Computed values

Q: What does HSE give for polar orthorhombic (Pca21) ZrO₂ with Y on 6.25% of the cation sites and F on 3.12% of the anion sites (fully relaxed (zero stress), one Zr₃₀Y₂O₆₂F₂ SQS realization, single ferroelectric domain, Voigt axes 1 ∥ long lattice vector and 3 ∥ P counted from fluorite) (remark: not checked against measurements)?
A: The piezoelectric stress coefficient e33 is -1.31 C/m2, the piezoelectric stress coefficient e31 is -1.90 C/m2, the piezoelectric stress coefficient e32 is -1.70 C/m2, the piezoelectric stress coefficient e15 is -0.33 C/m2 and the piezoelectric stress coefficient e24 is 0.62 C/m2.

Task: estimate the transition-state theory on r²SCAN+rVV10 result for the reaction HfCl4 → HfCl3* + Cl* at a full inhibitor layer of butanethiol (bound by BuSH → C4H9* + S* + ½ H2; 2.7 per nm²) on pristine W(110) (lateral cell area 1.48 nm², under 10 Pa of gas) (remark: not checked against measurements; from a constrained structure, not a true saddle; the inhibitors move aside, over an unknown barrier; the top may be a constrained point on the way into the layer; with estimated vibrations).
Answer: Arrhenius Ea of the reaction from the adsorbed state at 250 °C 0.26 eV, log10(A / s⁻¹) for the reaction from the adsorbed state at 250 °C 11.8, log10[k(250 °C)/s⁻¹] for the adsorbed precursor state reacting 9.2, log10 of the back-reaction rate constant in s⁻¹ at 250 °C 8.7 and log10 of the forward rate per site in s⁻¹ at 250 °C, ignoring the reverse reaction 1.5

Task: estimate the HISS result for an O vacancy near the interface of SiO₂ on a Si₀.₇₅Ge₀.₂₅(001) layer strained to the Si lattice (0.9 Å into the Si0.75Ge0.25 from interface 1, total charge 0, reaction: Si-Si + HF → Si-F + H-Si) (remark: one path at one site in one model; not checked against measurements).
Answer: reverse barrier 2.66 eV

Q: What does ωB97M-V//ωB97X-D3(BJ) give for the formation of the CO⁺/Cu(CO)₂⁻ ion pair in electron collisions with free Cu(CO)₃ molecules (remark: not checked against measurements)?
A: The minimum energy thermochemically required for the reaction at 0 K is 14.38 eV.

Task: estimate the PBE0-D3(BJ) result for the gas-phase reaction NbF5(AsH3) → NbF5 + AsH3.
Answer: Nb-L bond length in the reactant (L = leaving ligand, bound through As) 2.928 Å, total Mayer-Wiberg bond order to the leaving ligand 0.32, compliance-based force constant of the bond that breaks 42 N/m, Bader charge of the leaving ligand in the reactant 0.15 e and De (frozen fragment geometries) 71 kJ mol⁻¹

Q: What does HSE06 on r²SCAN geometries give for a Zn atom (bonded to 4 O at 1.89 to 2.15 Å) in low-density a-InGaZnO₄ model with ρ = 4.75 g·cm⁻³ (pristine structure from quench run 1) (remark: such values missed their lab check; a learned potential made the glass)?
A: The electric quadrupole interaction constant C_Q(⁶⁷Zn) is 30.0 MHz.

Task: estimate the PBEsol + Landauer transport result for Co at the Σ11 (113)[1-10] symmetric tilt grain boundary in fcc Ir (substitutional (Ir replaced), solute loading 2.72 atoms per nm²) (remark: the same calculation in r2SCAN missed its lab check on pure metals' clean boundaries; the functionals differ widely on the added resistance; what a magnetic solute adds depends strongly on the functional; may not be converged).
Answer: RA_doped − RA_clean 0.050 fΩ m², resistance-area product 0.329 fΩ m², average probability of electron reflection 40.3 % and ballistic Landauer conductance per unit area 1.224 ×10¹⁵ S/m²

Task: estimate the ωB97X-D3(BJ) result for the gas-phase ligand-exchange reaction HfI₄ + Si₂H₆ → HfHI₃ + SiH₃SiH₂I.
Answer: ΔS‡(298 K, 1 bar) relative to separated reactants on the singlet surface -159.4 J/(mol K) and ZPE contribution to ΔH‡ relative to the separated reactants on the singlet surface 6.5 kJ mol⁻¹